First-principles data

CsRbPdCl6 (F-43m) | DFT (LDA) | electron effective mass m* 0.56 m0
cristobalite-type germanium(IV) oxide (P4_12_12), (100) surface, 5.0 Å film | DFT-PBEsol | average distance from each atom to its closest neighbor 1.762 Å | film thickness (nucleus to nucleus) 2.227 Å | shortest nearest-neighbor distance 1.748 Å